Computed values

Calculations on the Si monovacancy on C40 TaSi$_2$(10-10) with Si termination (top atoms shifted to the lowest form found in the cut's own cell) with RPBE (remark: the same calculation in r2SCAN missed its lab check on pure metals' adatoms; a lower form of the defect may exist; this form of the face wouldn't be stable in equilibrium) yield a migration barrier (along [010]) of 1.06 eV, an activation energy of diffusion, formation plus migration (along [010], stoichiometric crystal at 300 °C) of 1.30 eV, a migration barrier (across [010]) of 2.03 eV and an activation energy of diffusion, formation plus migration (across [010], stoichiometric crystal at 300 °C) of 2.27 eV. With RPBE, we obtain for Al_i diffusion along the CsCl-type RuAl Σ5 (310)[001] symmetric tilt boundary (remark: not checked against measurements; may depend on the cell's width) a migration barrier (along [1-30]) of 2.78 eV.